We ran r2SCAN+rVV10 on BaCdS$_2$ in Pnma, orthorhombic and found that its stiffness coefficient c$_{11}$ is 77.2 GPa, its stiffness coefficient c$_{12}$ is 30.6 GPa, its stiffness coefficient c$_{13}$ is 25.3 GPa, its stiffness coefficient c$_{22}$ is 97.4 GPa, its stiffness coefficient c$_{23}$ is 38.3 GPa and its stiffness coefficient c$_{33}$ is 69.9 GPa.

When Ge$_2$ON$_2$ in Cmc2$_1$, orthorhombic is calculated with r²SCAN, the stiffness coefficient c$_{11}$ is 183 GPa, the stiffness coefficient c$_{12}$ is 42.8 GPa, the stiffness coefficient c$_{13}$ is 31.8 GPa, the stiffness coefficient c$_{22}$ is 159 GPa, the stiffness coefficient c$_{23}$ is 16.9 GPa and the stiffness coefficient c$_{33}$ is 253 GPa.

We ran r²SCAN on CoRh$_6$Zn in C2/m, monoclinic and found that its stiffness coefficient c$_{46}$ is 6.9 GPa.

We ran r2SCAN+rVV10 on HgCd$_2$Se$_3$ in Cc, monoclinic and found that its stiffness coefficient c$_{11}$ is 76.9 GPa, its stiffness coefficient c$_{12}$ is 44.3 GPa, its stiffness coefficient c$_{13}$ is 40.0 GPa, its stiffness coefficient c$_{22}$ is 77.1 GPa, its stiffness coefficient c$_{23}$ is 40.0 GPa and its stiffness coefficient c$_{33}$ is 81.8 GPa.

We ran r²SCAN on CaYSc$_2$Se$_4$ in P2/m, monoclinic and found that its stiffness coefficient c$_{11}$ is 135 GPa, its stiffness coefficient c$_{12}$ is 40.2 GPa, its stiffness coefficient c$_{13}$ is 55.9 GPa, its stiffness coefficient c$_{22}$ is 132 GPa, its stiffness coefficient c$_{23}$ is 58.8 GPa and its stiffness coefficient c$_{33}$ is 115 GPa.

When Sc$_6$Ge$_2$BiSe$_3$ in C2/m, monoclinic is calculated with r²SCAN, the stiffness coefficient c$_{44}$ is 65.4 GPa, the stiffness coefficient c$_{55}$ is 43.7 GPa, the stiffness coefficient c$_{66}$ is 42.7 GPa, the stiffness coefficient c$_{15}$ is 8.4 GPa, the stiffness coefficient c$_{25}$ is -4.5 GPa and the stiffness coefficient c$_{35}$ is -5.2 GPa.

When LaCrO4(OH) in P21/c, No. 14 is calculated with r²SCAN, the stiffness coefficient c$_{44}$ is 22.0 GPa, the stiffness coefficient c$_{55}$ is 45.4 GPa, the stiffness coefficient c$_{66}$ is 25.5 GPa, the stiffness coefficient c$_{15}$ is -5.5 GPa, the stiffness coefficient c$_{25}$ is 3.5 GPa and the stiffness coefficient c$_{35}$ is -4.0 GPa.

We ran r2SCAN+rVV10 on C$_{16}$H$_{14}$ClNO$_3$S in P1, triclinic and found that its stiffness coefficient c$_{11}$ is 15.1 GPa, its stiffness coefficient c$_{12}$ is 9.6 GPa, its stiffness coefficient c$_{13}$ is 10.0 GPa, its stiffness coefficient c$_{22}$ is 21.1 GPa, its stiffness coefficient c$_{23}$ is 8.9 GPa and its stiffness coefficient c$_{33}$ is 26.7 GPa.

When Mn$_3$Nb(PO$_4$)$_4$ in P1, triclinic is calculated with r2SCAN+U, the stiffness coefficient c$_{44}$ is 35.4 GPa, the stiffness coefficient c$_{55}$ is 34.4 GPa, the stiffness coefficient c$_{66}$ is 22.5 GPa, the stiffness coefficient c$_{14}$ is -0.9 GPa, the stiffness coefficient c$_{15}$ is 1.5 GPa and the stiffness coefficient c$_{16}$ is -0.7 GPa.

We ran r²SCAN on Nb$_9$Ni$_4$Ge in I4/mcm, tetragonal and found that its stiffness coefficient c$_{11}$ is 317 GPa, its stiffness coefficient c$_{12}$ is 159 GPa, its stiffness coefficient c$_{13}$ is 119 GPa, its stiffness coefficient c$_{33}$ is 349 GPa, its stiffness coefficient c$_{44}$ is 90.9 GPa and its stiffness coefficient c$_{66}$ is 116 GPa.

We ran r²SCAN on Ag$_6$BiF$_{12}$ in P$\bar{1}$, triclinic and found that its stiffness coefficient c$_{24}$ is -3.0 GPa, its stiffness coefficient c$_{25}$ is -0.5 GPa, its stiffness coefficient c$_{26}$ is 3.0 GPa, its stiffness coefficient c$_{34}$ is -3.2 GPa, its stiffness coefficient c$_{35}$ is 0.4 GPa and its stiffness coefficient c$_{36}$ is 1.9 GPa.

When BaO (baria) in Pm$\bar{3}$n, cubic is calculated with r2SCAN+rVV10, the stiffness coefficient c$_{11}$ is 64.0 GPa, the stiffness coefficient c$_{12}$ is 35.5 GPa and the stiffness coefficient c$_{44}$ is 3.1 GPa.

When ScAg$_2$Al in Fm$\bar{3}$m, cubic is calculated with r²SCAN, the stiffness coefficient c$_{11}$ is 121 GPa, the stiffness coefficient c$_{12}$ is 96.5 GPa and the stiffness coefficient c$_{44}$ is 61.2 GPa.

We ran r²SCAN on Y$_2$Rh$_2$Al$_3$ in C2/m, monoclinic and found that its stiffness coefficient c$_{46}$ is -1.0 GPa.

We ran r²SCAN on La$_2$AgF$_8$ in C2/m, monoclinic and found that its stiffness coefficient c$_{46}$ is 1.9 GPa.

When ordered CaGa$_{0.75}$Al$_{0.25}$ in Pmm2, orthorhombic is calculated with r²SCAN, the stiffness coefficient c$_{44}$ is 42.1 GPa, the stiffness coefficient c$_{55}$ is 24.2 GPa and the stiffness coefficient c$_{66}$ is 42.9 GPa.